1. cubic Y$_{2}$O$_{3}$, N$_{\mathrm{O}}$-N$_{\mathrm{O}}$ pair, charge +3, spin 1/2, about C1 symmetry, nucleus: Y with 5 O at 2.15 to 2.31 Å and 1 N at 2.62 Å, 3.35 Å from the atom with the most spin: DD-PBE0 on HSE06 geometries (remark: the isotropic part lacks core polarization) isotropic hyperfine constant a of yttrium-89 -8.94 MHz, A$_{dip}$(⁸⁹Y) (A∥ = A$_{iso}$ + 2A_dip) -1.76 MHz